Calculated properties

BiSbOS₂ (P4/nmm) | r2SCAN shifted to the HSE06 gap with spin–orbit coupling | refractive index n (λ = 589 nm): 3.06
Bi₄Ba₈H₂O (I4/mmm) | r2SCAN with spin–orbit coupling (remark: The undoped crystal's own electrons and holes change the coefficient by 10 μV/K or more up to 10¹⁸ per cm³ at 600 K and up to 10¹⁹ at 900 K, and the second set's often at heavier doping and lower temperature too. Those values hang on the gap, and on giving electrons and holes the same relaxation time. r2SCAN usually makes a gap too narrow) | a-axis Seebeck coefficient α_a (undoped, T = 300 K): 1 μV/K | Seebeck coefficient along c at zero doping and T = 300 K: -243 μV/K | Seebeck coefficient along c at zero doping and T = 600 K: -110 μV/K
AuSr₈Sb₅ (I-4), 197Au Mössbauer spectrum | r2SCAN+rVV10 | ΔE_Q(Au): -0.35 mm/s | V_zz at the Au nucleus: -3.26 ×10²¹ V/m² | EFG asymmetry parameter η at the Au site: 0.00
PtPdMn₂ (I4/mmm) | r2SCAN with spin–orbit coupling | orbital moment per Mn atom (M ∥ c): 0.017 μB | Mn orbital moment for magnetization along the a axis: 0.014 μB
amorphous TiO2 on 4H-SiC | r2SCAN meta-GGA (remark: a learned potential made the glass) | mass density of the insulator: 3.211 g cm⁻³ | insulator ε_∞: 4.547
Ba8PdGa2 (C2/m) | r2SCAN meta-GGA | V_zz at the Pd nucleus: 3.54 ×10²¹ V/m² | EFG asymmetry parameter η at the Pd site: 0.51 | magnitude of C_Q(Pd): 56.4 MHz | Pd NQR frequency ν_NQR (highest line): 16.2 MHz | V_zz at the Ga nucleus: -4.25 ×10²¹ V/m² | EFG asymmetry parameter η at the Ga site: 0.75
TiGeO₄ (Cmmm), Nb-on-Ti substitution (Nb_{Ti}) | r2SCAN with HSE06 band edges (remark: further charges may be stable) | (+1/0) donor level above the valence band: 2.73 eV | (+1/0) donor level below the conduction band: 0.16 eV
CaPt4Sb2 (P42/mnm) | r2SCAN meta-GGA | V_zz at the Pt nucleus: -3.63 ×10²¹ V/m² | EFG asymmetry parameter η at the Pt site: 0.71